Simulation summary

Crystal	Symmetry	System	Theory	Remark	Result
η-AuSn4	Ccce	r²SCAN geometry, c < a < b setting	LAK	-	Fermi velocity averaged over the Fermi surface 9.06 ×10⁵ m/s
niobium	Im-3m	N at a vacancy trap site, nitrogen with 6 Nb in its first coordination shell	RPBE on rescaled r2SCAN geometries	not checked against measurements	interstitial N–vacancy binding energy without zero-point correction (positive = attractive) 0.26 eV; vacancy trap binding energy for the nitrogen interstitial (attraction positive, r2SCAN ZPVE included) 0.27 eV
clean Mo(110) surface	-	O atom (in CH2O; bonded to C, and to 2 Mo of the surface) of the adsorbed product of the step OMe* → H2C=O* + H* (earlier: OMe is adsorbed alone), areal coverage of 0.89 per square nanometer	PBEsol ΔSCF on r2SCAN+rVV10 geometries	not checked against measurements; the product may have lower forms	core-level O 1s binding-energy shift (relative to O bonded to H and C in gaseous MeOH, after adding the adsorbate-free surface's work function) -2.99 eV
MoP	P-6m2	free-standing 0.8 nm thick (0001) film, 5 atomic layers, both faces Mo-terminated, with 5.5 H atoms/nm² adsorbed in an ordered layer on the top face	RPBE on rescaled r2SCAN geometries	not checked against measurements	energy of adsorption per hydrogen atom from 1/2 H2, negative when bound, neglecting zero-point vibrations -0.70 eV
single gas-phase pair of neutral Re and Bi atoms	-	lowest-energy electronic solution found, head-on encounter, energy as E_CM	scalar-relativistic CCSD(T)	not checked against measurements	distance of closest approach r_0 at E = 300 eV 1.049 Å
reduced-density amorphous InGaZnO4 (ρ = 4.75 g cm⁻³)	-	O atom (bonded to 2 In and 1 Ga; 3.61 Å from the defect) at an O vacancy holding one H (charge +1; as H on metal; the missing O was bonded to 2 In and 1 Zn; nearest metals In at 1.7 Å, In at 2.4 Å, Ga at 3.1 Å, Zn at 3.3 Å and In at 3.6 Å)	HSE06 on r2SCAN geometries	such values missed their lab check; a learned potential made the glass	¹⁷O quadrupolar coupling constant C_Q 4.87 MHz
beta-Ga2O3	C2/m	interstitial H next to interstitial H, in its lowest form at each charge	HSE06	the pair may not be bound; not checked against measurements	(+2/0) charge transition level above the VBM at -1.5% hydrostatic volume change 3.880 eV; (+2/0) charge transition level above the VBM at +1.5% hydrostatic volume change 3.871 eV; CTL (+2/0) referenced to the valence band edge, -2% in-plane biaxial strain on (001) 3.946 eV; CTL (+2/0) referenced to the valence band edge, +2% in-plane biaxial strain on (001) 3.755 eV; (+2/0) charge transition level above the VBM at -1% strain under uniaxial stress along [100] 3.884 eV; (+2/0) charge transition level above the VBM at +1% strain under uniaxial stress along [100] 3.864 eV
Sb-doped 3C-SiC (F-43m, 7.6×10²⁰ cm⁻³, 1.56% of Si sites substituted)	-	neutral dopants in a periodic supercell, undoped r2SCAN lattice parameters, without SOC	TASK on r2SCAN geometries	the same calculation in HSE06 missed its lab check	calculated band gap change of the undoped host at the same electron concentration in a jellium background -0.023 eV; electron optical effective mass (undoped host, same electron concentration, jellium background) 0.321 m0; intraband plasma frequency of the pure host at equal electron doping with a homogeneous neutralizing background 1.80 eV
α-AlF3(01-12) with one added AlF3 unit	-	ligand transfer F* + TiCl4 → Cl* + TiFCl3, which hands Cl to the added Al atom (originally bonded to 5 F), 1.92 nm² cell	transition-state theory on r2SCAN+rVV10	this method missed its lab check on barriers; a higher saddle may lie on the way; a lower path may exist; the barrier may be largely the molecule's release from another site	log10 of the first-order rate constant in s⁻¹ for reaction of the adsorbed reactant at 150 °C -7.7; log10 of the first-order rate constant in s⁻¹ for reaction of the adsorbed reactant at 250 °C -3.6; log10 of the first-order rate constant in s⁻¹ for reaction of the adsorbed reactant at 350 °C -0.8
zincite (zinc oxide)	-	substitutional N impurity at the O site complexed with a Zn vacancy defect, charge +1, spin 1, about C1 symmetry, nucleus: Zn with 3 O at 1.92 to 1.95 Å and 1 N at 2.14 Å, 2.14 Å from the atom with the most spin	r2SCAN on HSE06 geometries	the isotropic part lacks core polarization	isotropic hyperfine coupling constant of ⁶⁷Zn 18.8 MHz; axial hyperfine parameter b(⁶⁷Zn) (where A∥ = a + 2b) 3.30 MHz
amorphous In-Ga-Zn-O (In:Ga:Zn = 5:1:6)	-	Ga atom (bonded to 5 O; 3.78 Å from the defect) at an O vacancy (charge 0; the missing O was bonded to 3 In and 1 Zn; nearest metals In at 1.5 Å, Zn at 1.8 Å, In at 2.3 Å, In at 2.9 Å and Zn at 3.3 Å)	r2SCAN	such values missed their lab check; a learned potential made the glass	nuclear quadrupole coupling constant C_Q of ⁷¹Ga -5.1 MHz; asymmetry parameter of the nuclear quadrupole interaction 0.87
amorphous In-Ga oxide (In:Ga = 2:1)	-	O atom (bonded to 1 In and 2 Ga; 2.46 Å from the defect) at interstitial H (charge -1; as H on metal; nearest metals Ga at 1.5 Å, Ga at 2.6 Å, Ga at 2.9 Å, In at 2.9 Å and In at 3.3 Å)	r2SCAN	not checked against measurements; a learned potential made the glass; usually not the lowest form at this charge; includes a lasting rearrangement of the glass; without the cell's charged background, about 0.2 eV higher per unit of positive charge; with the core hole its sign may differ	initial-state chemical shift of the O 1s binding energy from its mean in the defect-free film -0.14 eV; defect-induced initial-state shift in the O 1s binding energy of the same atom -0.27 eV
amorphous In-Ga-Zn oxide (In:Ga:Zn = 1:3:2)	-	H atom (neighbours Ga at 1.71 Å (which has 3 O), In at 1.99 Å (5 O); nearest O at 2.65 and 2.70 Å) at an O vacancy holding one H (charge 0; as H on metal; the missing O was bonded to 1 In and 2 Ga; nearest metals Ga at 1.6 Å, Ga at 1.9 Å, In at 2.5 Å, Zn at 3.3 Å and In at 3.5 Å)	r2SCAN	not checked against measurements; a learned potential made the glass; it may ionize in a larger cell; this form is never the stable one in HSE06	A_iso(¹H) 165 MHz; principal value of A(¹H) with the smallest magnitude 157 MHz; ¹H hyperfine interaction along the principal axis of second-strongest coupling 159 MHz; largest-magnitude principal value of the ¹H hyperfine tensor 180 MHz
2L H-MoTe2 (parallel, AbA BcB → AbA CaC sliding)	-	stacking listed bottom to top, anions in uppercase	optB86b-vdW	not checked against measurements; sensitive to the choice of valence shells	shear domain wall energy γ_DW from the Frenkel-Kontorova model 0.912 eV/nm; tensile domain wall energy (Frenkel-Kontorova model) 1.461 eV/nm; tensile domain wall width (Frenkel-Kontorova model) 5.29 nm
gas-phase ion-pair formation e⁻ + dmp → (CH3)2NCH2CH2⁺ (rearranged) + CH2⁻ + e⁻	-	parent molecule: 3-dimethylaminopropyl radical	CCSD(T)//ωB97X-D3(BJ)	not checked against measurements	thermodynamic threshold (T = 0 K) 8.22 eV
single gas-phase pair of neutral N and Y atoms	-	lowest-lying state found, unrestricted orbitals	scalar-relativistic r2SCAN	-	⟨S²⟩(R = 1 Å) 0.06; ⟨S²⟩(R = 1.1 Å) 0.00; ⟨S²⟩(R = 1.2 Å) 0.00; ⟨S²⟩(R = 1.3 Å) 0.00; ⟨S²⟩(R = 1.4 Å) 0.00; ⟨S²⟩(R = 1.5 Å) 0.00